DFT results

## diffusion of Ar along the fcc Rh Σ5 (310)[001] symmetric tilt GB
RPBE results
remark: the same calculation in r2SCAN missed its lab check; may depend on the cell's width
migration barrier of the Ar interstitial or interstitialcy (along [001]): 1.45 eV